vdW-DF-C09 predicts that Zn substituting for In (site 2 of 3) in In5AlAs4P2 in Pmm2 (1 in 10) (remark: doubtful: it includes the strain energy of another functional's geometry) has a substitution energy of 0.54 eV.
r2SCAN meta-GGA gives a Mg2SSe(110) slab in P4/mmm, No. 123 (13.3 Å thin film) a surface energy γ of 0.41 J/m².
LAK predicts that a neutral silicon vacancy defect (VSi) (next to 4 Si) in CSi3Sn2 in P3m1, No. 156 (24-atom supercell) has an electronic density of states near the Fermi level (within about 0.4 eV) of 0.253 states/eV per atom.
DFT (PBEsol) gives HfZr2N4 in I-42d a direction-averaged optical dielectric constant of 7.137 and a n_avg (long-wavelength limit, mean over directions) of 2.671.
DFT (PBEsol) gives an AlCo2Fe3(110) slab in P4/mmm, No. 123 (7.9 Å thin film) an electronic density of states near the Fermi level (within about 0.2 eV) of 0.961 states/eV per atom, an electron spin polarization in an energy window around EF of -53.79 % and a maximum site-projected spin moment of 2.865 μ_B.
DFT (PBEsol) predicts that Al substituting for Zn (6-fold site) in CaZn5 in P6/mmm (10% Al) (remark: doubtful) has an electronic density of states near the Fermi level (within about 0.4 eV) of 0.330 states/eV per atom.
DFT (PBE) gives Se5Te in P1, No. 1 a calculated band gap of 0.79 eV.
PBE+D3(BJ) gives GeSiP2 in Cm a calculated minimum vertical band gap of 0.355 eV.
SCAN predicts that the (10-10) surface of HfTi2N3 in P-3m1 (5.3 Å film) (remark: doubtful: it includes the strain energy of another functional's geometry) has a surface energy γ of 2.82 J/m².
r2SCAN meta-GGA gives the (110) surface of SnSe2 in I-42d (8.9 Å film) a conduction band minimum below the vacuum level of 4.67 eV. Experimentally, SnSe2 (P-3m1) has an electron affinity of 5.18 eV (n-type).
SevenNet-l3i5 (machine-learned potential) predicts that Nb3AsP2 in Imm2 has a polycrystalline shear modulus in the Voigt-Reuss-Hill approximation of 93.45 GPa, an E_VRH of 237.8 GPa and a polycrystalline Poisson's ratio ν (Hill average) of 0.272.
DFT (PBE) predicts that a hcp Pb(0001) slab in P6_3/mmc, No. 194 (14.9 Å thin film) has an electronic density of states near the Fermi level (within about 0.2 eV) of 0.701 states/eV per atom.
DFT (PBEsol) predicts that Se substituting for As in chalcopyrite ZnGeAs2 in I-42d (under +3% of biaxial strain in the (001) plane, 1 in 16) has a unit-cell edge length a of 5.829 Å, a lattice constant c of 10.92 Å, a mean dopant–neighbour distance over the 4 closest atoms of 2.555 Å and a volumetric strain based on volume per atom of 0.650 %.
PET-OMAD-S+D3(BJ) (machine-learned potential) predicts that wurtzite CdS in P6_3mc, No. 186 has an E_f of -0.66 eV atom⁻¹. In experiments on it, the formation enthalpy is -0.839 eV/atom (hexagonal).
DFT (PBEsol) predicts that C2Li4O5S in C2, No. 5 has an E_f of -1.70 eV atom⁻¹.
DFT (PBE) gives a γ-CuTi(001) slab (11.8 Å thin film) an electronic density of states near the Fermi level (within about 0.2 eV) of 1.147 states/eV per atom.